DFT results

compound  space group  case  functional  remark  result
Pt<sub>2</sub>CoFe  #8  (010) facet, t<sub>film</sub> = 5.4 Å  PBEsol+DMFT  -  largest long-lived d-shell local moment in the paramagnetic state 2.900 μB; maximum short-time (τ = 0) d-shell moment 3.032 μB
Ge2HfTiO6  R3m  neutral Ge vacancy (site 2 of 2), 40-atom cell, from the pure elements  HSE06  doubtful: it includes the strain energy of another functional's geometry  formation energy 1.5 eV
Rh<sub>2</sub>MoZr<sub>3</sub>  #123  niobium atom occupying a zirconium lattice site (NbZr) (14-fold site), 1 out of 12  r2SCAN  -  N(E) within ~0.4 eV of E<sub>F</sub> 0.633 states/eV per atom
In2PAs  Pmn21  (010) surface, 17.0 Å film  rev-vdW-DF2  -  valence band maximum below the vacuum level 5.0 eV